Task: estimate the PBEsol on r2SCAN geometries result for silicon in place of an titanium atom in amorphous Ti₃₈B₂₅N₃₇ (averaged over sites) (remark: not checked against measurements; a learned potential made the glass).
Answer: formation energy of the substitutional atom, bulk Si and Ti references 2.86 eV